Simulation summary

| Compound | Space group | Method | Near-Fermi-level density of states (DOS, window half-width ≈ 0.4 eV) [states/eV per atom] | Spin polarization around the Fermi energy [%] | Maximum local spin moment [Bohr magnetons] | NiAgCu3–NiAlCu3 mixing energy (R3m endmembers as reference) [meV/atom] |
|---|---|---|---|---|---|---|
| Ni3AlAg2Cu9 | Cm | DFT-PBEsol | 0.525 | -1.91 | 0.039 | -30.81 |